Calculated properties

Q: What does ωB97X-D3(BJ) give for the pre-reaction complex of the gas-phase protolysis Ta(CH3O)2(NH2)3 + NH3 → Ta(CH3O)(NH2)4 + CH3OH (multiplicity: singlet)?
A: The H-O distance (bond that the reaction forms) is 2.37 Å and the H-O Mayer bond order (bond that the reaction forms) is 0.00.

Task: estimate the ωB97M-V//ωB97X-D3(BJ) result for the gas-phase ion-pair formation e⁻ + MnCp(CO)(N2) → MnCp(N2)⁻ (as loosely held pieces) + CO⁺ + e⁻ (remark: not checked against measurements; a ground state's spin is unsure).
Answer: thermochemical threshold energy at 0 K 14.18 eV

Q: What does DD-PBE0 on HSE06 geometries give for S(Si)–Sn(Si) in Si-I (charge +1, spin 1/2, about C3v symmetry, nucleus: Si with 4 Si at 2.35 to 2.37 Å, 3.76 Å from the atom with the most spin, mean of 6 alike) (remark: probably depends on the cell's size)?
A: The net spin on the atom (in its Voronoi cell) is 0.012 electrons.

Task: estimate the DFT-HSE06 result for C(Ge)–N(Ge) in diamond-cubic Ge [Fd-3m] (ground-state configuration in each charge state).
Answer: relaxation volume (charge -1, Fermi level at the valence band top) -37.9 Å³, relaxation volume (charge -1, Fermi level at the conduction band bottom) -46.1 Å³, slope of the formation energy with tensile biaxial strain in the (001) plane (charge -1, Fermi level at the valence band top) 223 meV/%, slope of the formation energy with tensile strain under uniaxial stress along [110] (charge -1, Fermi level at the valence band top, minimum over orientations) 18 meV/% and slope of the formation energy with tensile strain under uniaxial stress along [110] (charge -1, Fermi level at the valence band top, maximum over orientations) 200 meV/%

Q: What does HSEsol give for Nb(Zr)–Y(Zr) in baddeleyite (ZrO2) (ground-state configuration in each charge state) (remark: not checked against measurements)?
A: The relaxation volume (charge 0) is 1.9 Å³, the slope of the formation energy with tensile biaxial strain in the (001) plane (charge 0) is -28 meV/% and the slope of the formation energy with tensile strain under uniaxial stress along [100] (charge 0) is -9 meV/%.

Task: estimate the DD-RSH-CAM result for Ni(Al) in Al3 In1 P4 [P-43m] (atomically ordered alloy) (remark: this method missed its lab check on levels).
Answer: zero phonon line (electron capture at charge 0) 2.17 eV, relaxation energy (electron capture at charge 0) 0.17 eV, mean phonon energy (electron capture at charge 0) 35 meV, lower bound on the Huang Rhys factor (electron capture at charge 0) 4.8, classical barrier to nonradiative capture (electron capture at charge 0) 5.97 eV and emission peak if radiative (electron capture at charge 0) 2.00 eV

Task: estimate the CCSD(T)//ωB97X-D3(BJ) result for cleavage of the Fe(CO)2(OH2)–CO bond in gas-phase Fe(CO)3(OH2) (remark: not checked against measurements; some of this molecule's thresholds have a large triples correction; spin-contaminated).
Answer: bond dissociation energy at 0 K 1.62 eV

Task: estimate the HSE06 on r2SCAN+rVV10 geometries result for silicon-doped 2H-WS2 (P63/mmc) at a doping level of 7.7×10²⁰ atoms/cm³ (2.08% S-site substitution) (bulk layered host at its undoped r2SCAN+rVV10 lattice constants, regularly spaced neutral dopants, without spin-orbit effects) (remark: not checked against measurements).
Answer: band velocity relative to the undoped band's (corrected for the array's band folding, valence band, at the level that one hole per dopant would reach) 0.71, spectral weight kept by the unfolded band (valence band, at the level that one hole per dopant would reach) 64 %, share of the band on Si (valence band, at the level that one hole per dopant would reach) 4.2 % and share of the band on the replaced atom before doping (valence band, at the level that one hole per dopant would reach) 0.7 %

Task: estimate the DFT-HSE06 result for P on Si's site near the interface of SiO2 on Si(001) (model 3) (at a depth of 0.3 Å in the Si from interface 1) (remark: one site in one model; one charge is only metastable; this method missed its lab check).
Answer: transition level above valence band of Si (0/-1) 1.18 eV

Q: What does PBEsol on r2SCAN+rVV10 geometries give for a substrate-free ZrO2 film 6 cation layers thick, cut parallel to the (-111) plane of the monoclinic P21/c crystal (unterminated, 1 La on Zr sites and 1 F on O sites per 44 Å² cell, dopants in the surface cation layer) (remark: not checked against measurements)?
A: The solution energy (taking up hexagonal La2O3 and HF and giving off monoclinic ZrO2 and H2O) is -2.188 eV per La and the change on doping in the vacuum-level step (face near the dopants minus far face) is -0.74 eV.

Task: estimate the HSE06 ΔSCF on r2SCAN+rVV10 geometries result for a C atom (in a molecule with no bond to the surface; bonded to 3 C and Ru; one of 2 alike) of intact adsorbed tricarbonyl(2,3-dimethylbutadiene)ruthenium on α-Al2O3 (0001) (hydroxylated, bridging OH: 15.3 nm⁻²) (surface coverage 0.73 nm⁻²) (remark: not checked against measurements).
Answer: core-level C 1s binding-energy shift (relative to C bonded to 3 C and Ru in gaseous Ru(dmbd)(CO)3) -1.31 eV

Q: What does DFT-r2SCAN give for Nb on Ta's site in amorphous Ru37Ta37N26 (mean over sites) (remark: a learned potential made the glass)?
A: The Bader charge of Nb is 1.58 e, the Bader volume of Nb is 12.8 Å³, the magnetic moment of Nb is 0 μB and the distance from Nb to its nearest atom is 2.08 Å.

Task: estimate the LAK on r2SCAN geometries result for an In atom (neighbours O at 2.07, 2.08, 2.09, 2.24 and 2.25 Å; nearest metal Zn at 3.13 Å; 4.28 Å from the defect) at an O vacancy holding one H (charge 0; as H on metal; the missing O was bonded to 2 In and 2 Zn; nearest metals In at 2.0 Å, Zn at 2.2 Å, Zn at 2.2 Å, In at 2.2 Å and Ga at 2.7 Å) in amorphous InGaZnO4 with a low mass density of 5.24 g cm⁻³ (remark: a learned potential made the glass; it may ionize in a larger cell; this form is never the stable one in HSE06).
Answer: net s spin on the atom (in its PAW sphere) 0.005 electrons, net p spin on the atom (in its PAW sphere) 0.004 electrons and net d spin on the atom (in its PAW sphere) 0.001 electrons

Task: estimate the DFT-r2SCAN result for Cu in place of Mo at the coincidence heterointerface of tetragonal MoSi2(110) and O-terminated trigonal α-quartz SiO2(0001) (preferred site, area per solute 1.59 nm², surface cell ratio 9:7, relative rotation 19°, residual SiO2 strain 4.4% / 4%) (remark: an idealized interface, with no sites tried inside the SiO2; the partner has distorted).
Answer: shortest Cu-Si distance from the solute 2.46 Å, shortest Cu-Mo distance from the solute 2.68 Å, shortest Cu-O distance from the solute 2.88 Å, Bader charge of the Cu solute 0.03 e and Voronoi volume of the Cu solute 16.7 Å³

Q: What does DFT-PBEsol give for diffusion of the pair of substitutional Co and a vacancy on Ni sites in bulk CsCl-type NiAl (remark: not checked against measurements)?
A: The migration barrier is 3.12 eV.

Task: estimate the rev-vdW-DF2 with HSE06 band edges result for Pt on Sn's site in rutile SnO2 [P42/mnm] (with the pure elements as reservoirs) (remark: not checked against measurements).
Answer: formation energy with Fermi level in mid gap 3.61 eV and most stable charge with Fermi level in mid gap 0.00 e